{"formula": "Ti₄GeN₃", "sg": "P6₃/mmc", "xc": "r2SCAN+rVV10", "incompressibility [GPa]": 230}
{"formula": "GaGe₂As", "sg": "R3m", "xc": "r2SCAN", "incompressibility [GPa]": 71}